DFT results

HSE gives W_i in yttrium aluminum garnet (Y3Al5O12) (chemical potentials referenced to the elemental phases) (remark: a lower state may be missing; a hybrid suits this metal reservoir poorly; not checked against measurements) a formation energy E_f of the defect with charge 0 for a Fermi level at the top of the valence band of 11.44 eV. r²SCAN with HSE06 band edges gives As on O's site in cubic Y2O3 in Ia-3 (in the growth that favours it most, with chemical potentials relative to the elements of 0 eV for As and -4.04 eV for O) (remark: not checked against measurements) a formation energy E_f of the defect with charge +2 for a Fermi level at the top of the valence band of -1.41 eV, a formation energy E_f of the defect with charge +1 for a Fermi level at the top of the valence band of 0.45 eV, a formation energy E_f of the defect with charge 0 for a Fermi level at the top of the valence band of 3.87 eV, a formation energy E_f of the defect with charge -1 for a Fermi level at the top of the valence band of 7.26 eV and a formation energy (E_F = E_g/2) of 3.28 eV. r²SCAN+rVV10 with HSE06 band edges gives Br_Se in orthorhombic GeSe (growth conditions chosen to minimise the dopant's formation energy, chemical potentials of -1.08 eV (Br) and -0.45 eV (Se) referenced to the elements) (remark: not checked against measurements) a formation energy E_f of the defect with charge +1 for a Fermi level at the top of the valence band of 0.34 eV, a formation energy E_f of the defect with charge -1 for a Fermi level at the top of the valence band of 2.80 eV and a formation energy (E_F = E_g/2) of 1.02 eV. r²SCAN with HSE06 band edges gives Ni_i in wurtzite GaN in P63mc (at the chemical-potential limit giving the lowest formation energy, Δμ(Ni) = -0.66 eV (elemental reference)) (remark: a lower state may be missing; not checked against measurements) a formation energy E_f of the defect with charge +2 for a Fermi level at the top of the valence band of 2.03 eV, a formation energy E_f of the defect with charge +1 for a Fermi level at the top of the valence band of 3.30 eV, a formation energy E_f of the defect with charge 0 for a Fermi level at the top of the valence band of 5.34 eV and a formation energy (E_F = E_g/2) of 4.90 eV. r²SCAN with HSE06 band edges predicts that Ge_Zr in ordered Hf0.5Zr0.5O2 in Cmmm (growth conditions chosen to minimise the dopant's formation energy, chemical potentials of -3.38 eV (Ge) and -9.04 eV (Zr) referenced to the elements) (remark: the host itself is unstable; the chemical potentials are unsure; not checked against measurements) has a formation energy E_f of the defect with charge +2 for a Fermi level at the top of the valence band of 0.30 eV, a formation energy E_f of the defect with charge 0 for a Fermi level at the top of the valence band of 0.81 eV, a formation energy E_f of the defect with charge -1 for a Fermi level at the top of the valence band of 5.14 eV, a formation energy E_f of the defect with charge -2 for a Fermi level at the top of the valence band of 8.63 eV and a formation energy (E_F = E_g/2) of 0.81 eV. r²SCAN with HSE06 band edges + a hydrogenic model with r²SCAN's band mass predicts that As on In's site in wurtzite InN in P63mc (with chemical potentials relative to the elements of -0.78 eV for As and 0 eV for In) (remark: an unsure finite-size correction; not checked against measurements) has a formation energy E_f of the defect with charge +1 for a Fermi level at the top of the valence band of -0.17 eV and a formation energy E_f of the defect with charge 0 for a Fermi level at the top of the valence band of 0.50 eV. r²SCAN with HSE06 band edges gives W on Ta's site in ferroelectric LiTaO3 in R3c (in the growth that favours it most, with chemical potentials relative to the elements of 0 eV for W and -3.1 eV for Ta) (remark: not checked against measurements) a formation energy E_f of the defect with charge +1 for a Fermi level at the top of the valence band of -3.64 eV, a formation energy E_f of the defect with charge 0 for a Fermi level at the top of the valence band of 0.56 eV, a formation energy E_f of the defect with charge -1 for a Fermi level at the top of the valence band of 5.00 eV, a formation energy E_f of the defect with charge -2 for a Fermi level at the top of the valence band of 9.66 eV and a formation energy (E_F = E_g/2) of -0.92 eV. r²SCAN with HSE06 band edges predicts that Be_C in 4H-SiC (2a site, 4-fold coordinated by Si, average neighbour distance 1.89 Å, at the chemical potentials giving the lowest formation energy, μ_Be = -0.13 eV and μ_C = -0.59 eV referenced to the elements) (remark: not checked against measurements) has a formation energy E_f of the defect with charge +2 for a Fermi level at the top of the valence band of 3.17 eV, a formation energy E_f of the defect with charge +1 for a Fermi level at the top of the valence band of 4.14 eV, a formation energy E_f of the defect with charge 0 for a Fermi level at the top of the valence band of 5.37 eV, a formation energy E_f of the defect with charge -1 for a Fermi level at the top of the valence band of 7.18 eV, a formation energy E_f of the defect with charge -2 for a Fermi level at the top of the valence band of 9.59 eV and a formation energy (E_F = E_g/2) of 5.37 eV. r²SCAN with HSE06 band edges predicts that Er_Hf in t-HfO2 (growth conditions chosen to minimise the dopant's formation energy, chemical potentials of -8.21 eV (Er) and -9.07 eV (Hf) referenced to the elements) (remark: the guest's 4f shell is frozen; not checked against measurements) has a formation energy E_f of the defect with charge -1 for a Fermi level at the top of the valence band of 2.71 eV and a formation energy (E_F = E_g/2) of -0.47 eV. r²SCAN+rVV10 with HSE06 band edges gives B_W in 2H-WS2 in P63/mmc (growth conditions chosen to minimise the dopant's formation energy, chemical potentials of -0.75 eV (B) and -2.15 eV (W) referenced to the elements) (remark: an unsure finite-size correction; not checked against measurements) a formation energy E_f of the defect with charge -3 for a Fermi level at the top of the valence band of 7.32 eV. r²SCAN with HSE06 band edges gives Zr_Nb in B-Nb2O5 in C2/c (growth conditions chosen to minimise the dopant's formation energy, chemical potentials of -9.04 eV (Zr) and -7.36 eV (Nb) referenced to the elements) (remark: not checked against measurements) a formation energy E_f of the defect with charge -1 for a Fermi level at the top of the valence band of 3.09 eV and a formation energy (E_F = E_g/2) of 1.06 eV. r²SCAN+rVV10 with HSE06 band edges gives Cr_Cd in hexagonal CdS (growth conditions chosen to minimise the dopant's formation energy, chemical potentials of -0.45 eV (Cr) and 0 eV (Cd) referenced to the elements) (remark: not checked against measurements) a formation energy E_f of the defect with charge +2 for a Fermi level at the top of the valence band of -0.45 eV, a formation energy E_f of the defect with charge +1 for a Fermi level at the top of the valence band of -0.06 eV, a formation energy E_f of the defect with charge 0 for a Fermi level at the top of the valence band of 1.10 eV, a formation energy E_f of the defect with charge -1 for a Fermi level at the top of the valence band of 3.47 eV and a formation energy (E_F = E_g/2) of 1.05 eV.